DFT results

compound, system, method, remark, result
non-crystalline Si2N2O, "reaction Si-N + CH3OH → Si-OCH3 + H-N of one molecule with one Si-N bond, one site chosen for a low TS energy: bond length 1.72 Å, Si under attack bound to 1 O and 3 N, departing N bound to 3 Si at 87° and 122° from the bond", r2SCAN+rVV10, a learned potential made the glass, ZPE correction to the energy of the unreacted molecule next to the bond (relative to the free gas and bare glass) 0.13 eV
non-crystalline HfAl2O5, "reaction Al-O + H2 → Al-H + H-O of one molecule with one Al-O bond, at a representative 1.79 Å Al–O bond, attacked Al coordinated by 4 O, leaving O by 2 Al and 2 Hf at 107°, 109° and 110° to the bond", r2SCAN+rVV10, a learned potential made the glass; other bonds change too, ZPE correction to the energy of the unreacted molecule next to the bond (relative to the free gas and bare glass) 0.24 eV
silicon-rich hydrogenated amorphous silicon nitride (SiN:H) with 13% H (modelled as Si52N56H16), "reaction Si-Si + NH3 → Si-NH2 + H-Si of one molecule with one Si-Si bond, at one 2.37 Å bond picked for a low product, with the attacked Si bonded to 3 N and 1 Si, and the leaving Si to 3 N and 1 Si at angles of 98°, 98° and 117° to the bond", r2SCAN+rVV10, the glass is a bond-switching model; other bonds change too, ZPE correction to the energy of the unreacted molecule next to the bond (relative to the free gas and bare glass) 0.18 eV; zero-point energy correction to the transition-state energy relative to the free gas and the empty glass 0.02 eV
non-crystalline LaAlO3, "reaction La-O + H2 → La-H + H-O of one molecule with one La-O bond, at one representative 2.64 Å La–O bond, attacked La coordinated by 7 O, leaving O by 2 Al and 1 La at 92° and 113° to that bond", r2SCAN+rVV10, a learned potential made the glass; other bonds change too, ZPE correction to the energy of the unreacted molecule next to the bond (relative to the free gas and bare glass) 0.14 eV
"BPSG (Si28B6P4O75 model, Si:B:P = 14:3:2)", "reaction B-O + H2S → B-SH + H-O of one molecule with one B-O bond, at one 1.37 Å bond of the attacked BO3 unit, selected for low transition-state energy, the leaving O bridging 1 B and 1 Si at an angle of 118°", r2SCAN+rVV10, the glass is a bond-switching model, ZPE correction to the energy of the unreacted molecule next to the bond (relative to the free gas and bare glass) 0.06 eV
non-crystalline GeSe, "reaction Ge-Ge + HF → Ge-F + H-Ge of one molecule with one Ge-Ge bond, at one 2.5 Å bond picked for a low product, with the attacked Ge bonded to 3 Se and 1 Ge, and the leaving Ge to 4 Ge at angles of 82°, 107° and 112° to the bond", r2SCAN+rVV10, a learned potential made the glass, ZPE correction to the energy of the unreacted molecule next to the bond (relative to the free gas and bare glass) 0.04 eV; zero-point energy correction to the transition-state energy relative to the free gas and the empty glass -0.06 eV; ZPVE contribution to the reaction energy ΔE_r (w.r.t. the gas-phase reactant and guest-free glass) 0.00 eV
"hydrogenated amorphous silicon carbide (a-SiC:H, 42 at.% H, Si40C44H60 cell)", "reaction Si-H + CH3OH → Si-OCH3 + H2 of one molecule with one Si-H bond, one site selected as typical, initial bond length 1.48 Å, attacked Si linked to 1 H and 3 C, leaving-group H to 1 Si", r2SCAN+rVV10, the glass is a bond-switching model, "ZPE correction to the energy of the unreacted molecule next to the bond (relative to the free gas and bare glass) 0.07 eV; zero-point energy correction to the transition-state energy relative to the free gas and the empty glass -0.07 eV; change in zero-point energy on reaction, from the free gas and the empty glass to the reacted glass and the free by-product -0.15 eV"
Si28B24N54C8H10 model of amorphous SiBCN with 8 at.% hydrogen, "reaction Si-N + HBr → Si-Br + H-N of one molecule with one Si-N bond, single representative site, d(Si–N) = 1.67 Å, attacked Si coordination: 3 N + 1 C, leaving N coordination: 3 Si, ∠Si–N–Si = 124° and 140° to the breaking bond", r2SCAN+rVV10, the glass is a bond-switching model; other bonds change too; this glass's gap and easiest reactions may be those of defects, ZPE correction to the energy of the unreacted molecule next to the bond (relative to the free gas and bare glass) 0.09 eV
amorphous SiO2 with one OH group to six Si (modelled as Si36O75H6), "reaction Si-OH + CH3OH → Si-OCH3 + H2O of one molecule with one Si-OH bond, at one 1.61 Å bond picked as typical, with the attacked Si bonded to 4 O, and the leaving O to 1 H and 1 Si at an angle of 127° to the bond", r2SCAN+rVV10, the glass is a bond-switching model, "ZPE correction to the energy of the unreacted molecule next to the bond (relative to the free gas and bare glass) 0.06 eV; change in zero-point energy on reaction, from the free gas and the empty glass to the reacted glass and the free by-product -0.02 eV"
"a-Si:H (10% H, H12Si108 cell)", "reaction Si-H + NH3 → Si-NH2 + H2 of one molecule with one Si-H bond, single Si–H bond (1.5 Å) chosen for a low TS energy, attacked Si with neighbours H at 1.50, Si at 2.32, Si at 2.36, Si at 2.37 Å, leaving H with 1 Si neighbours", r2SCAN+rVV10, a learned potential made the glass; some cells of the glass have a lower form, "ZPE correction to the energy of the unreacted molecule next to the bond (relative to the free gas and bare glass) 0.07 eV; change in zero-point energy on reaction, from the free gas and the empty glass to the reacted glass and the free by-product -0.17 eV"
non-crystalline Al2SiO5, "reaction Si-O + H2 → Si-H + H-O of one molecule with one Si-O bond, at a representative 1.62 Å Si–O bond, with the attacked Si coordinated by 5 O, and the leaving O by 1 Si and 2 Al at 93° and 132° to that bond", r2SCAN+rVV10, a learned potential made the glass, ZPE correction to the energy of the unreacted molecule next to the bond (relative to the free gas and bare glass) 0.12 eV
densified glassy SiO2, "reaction Si-O + H2 → Si-H + H-O of one molecule with one Si-O bond, single site chosen for a low-energy product: bond length 1.65 Å, Si under attack with 4 O neighbors, departing O with 2 Si neighbors and a bond angle of 124°", r2SCAN+rVV10, the glass is a bond-switching model, ZPE correction to the energy of the unreacted molecule next to the bond (relative to the free gas and bare glass) 0.13 eV; zero-point energy correction to the transition-state energy relative to the free gas and the empty glass 0.13 eV; ZPVE contribution to the reaction energy ΔE_r (w.r.t. the gas-phase reactant and guest-free glass) 0.27 eV